Simulation summary

C10H8Ag3ClN2O4S2 (C2/c); r2SCAN+rVV10 shifted to the HSE06 gap; refractive index at 589 nm for light polarized along c: 1.81; index of refraction for 589 nm light polarized perpendicular to the bc-plane: 2.12; n (E ∥ b, λ = 589 nm): 2.20
La3O2N (Pnma); DFT (r2SCAN); formation enthalpy: -2.60 eV atom⁻¹
CsMnBr3 (P63/mmc); r2SCAN+U+rVV10; in-plane electron effective mass m*_ab: 2.5 m₀; m_e*[001]: 17 m₀
Y2FeIn8 (P4/mmm); DFT (r2SCAN); largest local spin moment inside an integration sphere: 2.56 μB